Calculated properties

amorphous SiO₂ with 4.1 Si-CH₃ per nm², one impact of a neutral 15 eV Ar atom, θ = 0°, impact point 0.1 Å from the centre of the largest gap among the topmost atoms, trajectory 1.83 Å from O 1.7 Å beneath the top and 1.53 Å from O 2.5 Å beneath the top, T = 0 K
functional: r2SCAN molecular dynamics
remark: not checked against measurements; the total energy wasn't well conserved; one trajectory, not a mean; a learned potential made the glass
kinetic energy of the scattered Ar: 1.32 eV
Ar energy retention on reflection: 8.8 %

rhombohedral BaTiO3 in R3m, Mn on Ba's site
functional: HSE06
remark: less sure for a partly filled d or f shell; an unsure finite-size correction; the host's gap is unsure; this method missed its lab check
charge-state transition level (+5/+1) referenced to the VBM: 0.63 eV
charge-state transition level (+5/+1) under the CBM: 3.52 eV

H/Ge(111) at a coverage of one H on every top-layer Ge atom, etch step (*Ge)3GeH + Br(g) → (*Ge)3Ge• + HBr(g) (Br• taking H), simulation cell of 1.25 nm²
functional: RPBE//r2SCAN+rVV10
remark: not checked against measurements; without the halogen atom's spin-orbit coupling
reaction energy from separated reactants to separated products: -0.91 eV
energy of reaction from infinitely separated reactants to surface-bound products prior to desorption: -0.94 eV

Se replacing a dangling-bond N atom whose three back-bonds go to Al, near the Al₂O₃/Al₀.₂₅Ga₀.₇₅N(0001) interface, 1.3 Å deep in Al₀.₂₅Ga₀.₇₅N, interface 2, N-face (0001̄) Al₀.₂₅Ga₀.₇₅N/Al₂O₃
functional: TASK
remark: one site in one model; a metastable level in HSE06; the carrier is trapped on other atoms nearby; the same calculation in HSE06 missed its lab check
+1/0 trap level above the Al₀.₂₅Ga₀.₇₅N valence band edge: 0.04 eV

monoclinic gallium oxide, Mg–Sn complex (Mg_Ga–Sn_Ga), charge +1, spin 1/2, on the Ga site with 6 O at a mean 2.00 Å and the Ga site with 6 O at a mean 2.00 Å, about C1 symmetry, nucleus: Mg with 6 O at 1.98 to 2.12 Å, part of the defect, 2.12 Å from the atom with the most spin
functional: DD-PBE0 on HSE06 geometries
remark: the isotropic part lacks core polarization
isotropic HFCC of magnesium-25: 2.05 MHz
axial component b of the ²⁵Mg hyperfine tensor (A∥ = A_iso + 2b): -0.30 MHz

B1 magnesium oxide, Mg-site Tc (Tc_Mg), spin state with total moment 2 μB for defect charge +3 and 3 μB for defect charge +2
functional: r2SCAN
remark: one charge would lose its carrier to a band; such barriers missed their lab check, and real ones can be far lower
Eb,p (classical, CC diagram, q = +2 before capture): 0.48 eV

unsupported (101) thin film of I41/amd anatase TiO₂ with a thickness of 4 metal-atom layers, 2×1 slab, both faces treated alike, 1 × (2 N substituting 3 O) per face, per 39 Å² cell
functional: r2SCAN+rVV10
remark: not checked against measurements
Δd_1,2/d_bulk (cation layers counted from the surface, average of both surfaces): -1.4 %
Δd_2,3/d_bulk (cation layers counted from the surface, average of both surfaces): 0.6 %

monoclinic zirconia in No. 14, C–Ti complex (C_O–Ti_Zr), charge +1, spin 1/2, on the O site with 3 Zr at a mean 2.09 Å, about C1 symmetry, nucleus: Zr with 6 O at 2.04 to 2.28 Å and 1 C at 2.69 Å, 2.69 Å from the atom with the most spin
functional: PBEsol on HSE06 geometries
remark: hardly checked against measurements for such a metal; this charge is never the stable one; the isotropic part is numerically unsure by about 3 MHz; the isotropic part lacks core polarization
⁹¹Zr isotropic hyperfine coupling constant: -6.18 MHz

Si(100)-(2×1) with one NH₂–H pair on every dimer, NH₂ all on the same side of the row, recoil ejection of Si from the surface, Si kicked along the outward surface normal, bonded by 4 Si-Si bonds, 3.49 Å beneath the topmost atom, 1.18 nm² supercell, T = 0 K
functional: r2SCAN molecular dynamics
remark: this method missed its lab check on differences between elements' cohesive energies; it passes close to another atom
threshold recoil energy: 12.8 eV
ratio of the recoil energy threshold to the removal energy with atoms held fixed: 1.44

C54 TiSi₂ (131) twin boundary with W substituting for Si, 1.37 solute atoms per square nanometre, a-axis shortest, c-axis longest
functional: r2SCAN
remark: not checked against measurements
E_seg at the most stable site vs. the same site type in bulk TiSi₂ (negative if bound): -0.92 eV

amorphous In-Zn oxide (In:Zn = 2:1), In atom (bonded to 5 O; 3.71 Å from the defect) at an O vacancy holding one H (charge -1; as H on metal; the missing O was bonded to 2 In and 2 Zn; nearest metals Zn at 2.1 Å, Zn at 2.2 Å, In at 2.5 Å, In at 2.5 Å and In at 3.2 Å)
functional: LAK on r2SCAN geometries
remark: such values missed their lab check, which had only other elements; a learned potential made the glass; the structure isn't a minimum in HSE06; it may ionize in a larger cell; metals trap two of the electrons, and in HSE06 such forms are almost never as stable as charge +1; includes a lasting rearrangement of the glass
nuclear quadrupole interaction constant C_Q(¹¹⁵In): 149 MHz

reaction CO* → C* + O* on Al/Co-terminated CoAl(110) precovered with 6.6 AlCl per nm², in-plane cell area 0.91 nm²
functional: harmonic transition-state theory on optB88-vdW//rev-vdW-DF2
remark: the same calculation in rev-vdW-DF2 missed its lab check on clean surfaces' barriers
log10(kf/s⁻¹) at 200 °C: -10.2
log10(kf/s⁻¹) at 300 °C: -6.4
log10(kf/s⁻¹) at 400 °C: -3.7
log10(k_rev/s⁻¹) at 300 °C, per site at unit coverages: -1.0

gaseous YCl2(OMe), name: dichloro(methoxo)yttrium
functional: G0W0@ωB97X-D3(BJ)//ωB97X-D3(BJ)
remark: not checked against measurements
IE of occupied level 13, numbered from the top with degenerate levels merged: 34.0 eV

silicon carbide in No. 186, Si-site P impurity at the basal 90° Shockley partial dislocation with C core, 4H polytype, Burgers vector 1/3⟨1-100⟩, line along ⟨11-20⟩, glide plane (0001), core structure: glide set, with the single-period reconstruction, one defect per 12.3 Å of line
functional: r2SCAN
remark: this method missed its lab check in Si; the clean core has a lower form, which was corrected for
dislocation binding energy of the defect with charge +1, positive if attractive: 0.30 eV

borosilicate glass with four B to 15 Si (modelled as Si30B8O72), one H2O molecule, at one cell's bottleneck, in a ring of 6 Si, 2 B and 8 O atoms, centred 2.18 Å from the nearest atom of the undisturbed glass, closest contact H to O 1.62 Å, at the transition state
functional: r2SCAN+rVV10
remark: the glass is a bond-switching model
atoms-in-molecules (AIM) net molecular charge: -0.03 e
longest intramolecular bond length: 0.972 Å
maximum displacement magnitude among the glass matrix atoms: 0.38 Å
deformation energy of the glass: 0.73 eV

gaseous NbCl5(OMe2), name: pentachloro(dimethyl ether)niobium
functional: ωB97X-D3(BJ)
θ_max(Cl–Nb–O): 179 degrees